TiN(111), with a full layer of F in the places of the next N, tetrakis(ethylmethylamido)hafnium adsorbed, 0.93 nm² cell / optB88-vdW//r2SCAN+rVV10 (remark: not checked against measurements; crowded by its periodic images) / molecular adsorption energy (negative if bound): -1.29 eV
β-Si3N4(0001) slab with surface densities of 6.0 nm⁻² for Cl and 6.0 nm⁻² for NH, bis(ethylcyclopentadienyl)ruthenium adsorbed, 1.50 nm² periodic slab model / optB88-vdW//r2SCAN+rVV10 (remark: not checked against measurements) / molecular adsorption energy (negative if bound): -0.78 eV
clean Cu(111), hydridodimethylaluminium adsorbed on a full inhibitor layer of butanethiol (bound by BuSH → C4H9S* + ½ H2; 6.1 per nm²), 1.48 nm² periodic slab model / r2SCAN+rVV10 (remark: not checked against measurements) / molecular adsorption energy (negative if bound): -0.32 eV
amorphous HfO2 with 6.7 OH per nm², tetrakis(dimethylamido)hafnium adsorbed on a full inhibitor layer of (3-aminopropyl)triethoxysilane (bound by APTES + H* → SiC7H18NO2* + C2H6O; 1.7 per nm²), 1.19 nm² cell / r2SCAN+rVV10 (remark: not checked against measurements; one patch of a glass that a learned potential made) / molecular adsorption energy (negative if bound): -0.92 eV
clean Ru(0001), H2 adsorbed on a full inhibitor layer of benzaldehyde (bound by benzaldehyde → C7H5O* + ½ H2; 2.5 per nm²), 1.57 nm² periodic slab model / RPBE//r2SCAN+rVV10 (remark: r2SCAN+rVV10 missed its lab check on layers' densities and losses; includes a rearrangement of the surface) / molecular adsorption energy (negative if bound): 0.25 eV
amorphous SiO2 with 4.1 OH per nm², (1,3-cyclohexadiene)(methylcyclopentadienyl)iridium adsorbed on a full inhibitor layer of (dimethylamino)trimethylsilane (bound by SiMe3(NMe2) + H* → SiC3H9* + C2H7N; 2.8 per nm²), 1.45 nm² cell / optB88-vdW//r2SCAN+rVV10 (remark: not checked against measurements; one patch of a glass that a learned potential made; the slab has a lower form) / molecular adsorption energy (negative if bound): -0.84 eV
W(110) surface covered by half a monolayer of oxygen on triply coordinated sites in a (2×1) pattern, MoCl5 adsorbed on a full inhibitor layer of aniline (bound by aniline → C6H6N* + ½ H2; 3.5 per nm²), less one molecule per cell,, 1.70 nm² periodic slab model / rev-vdW-DF2//r2SCAN+rVV10 (remark: not checked against measurements) / molecular adsorption energy (negative if bound): -1.92 eV
clean Mo(110), MoCl5 adsorbed on a full inhibitor layer of iodoethane (bound by EtI → C2H5* + I*; 2.6 per nm²), less one molecule per cell,, 1.54 nm² periodic slab model / r2SCAN+rVV10 (remark: not checked against measurements; the inhibitors move aside, over an unknown barrier) / molecular adsorption energy (negative if bound): -5.13 eV
amorphous Al2O3 with 7.2×10¹⁴ OH/cm², MoCl5 adsorbed on a full inhibitor layer of pinacolborane (bound by HBpin + H* → BC6H12O2* + H2; 2.7 per nm²), 1.11 nm² periodic slab model / HSE06-D3(BJ)//r2SCAN+rVV10 (remark: not checked against measurements; one patch of a glass that a learned potential made; the slab has a lower form) / molecular adsorption energy (negative if bound): -0.79 eV
clean Ir(111), MoO2Cl2 adsorbed on a full inhibitor layer of butanethiol (bound by BuSH → C4H9S* + ½ H2; 5.7 per nm²), 1.59 nm² periodic slab model / optB88-vdW//r2SCAN+rVV10 (remark: not checked against measurements) / molecular adsorption energy (negative if bound): -0.70 eV